Computed values

At the optB88-vdW level, SnCa6SiNF (#216) shows a calculated E_g of 0.16 eV.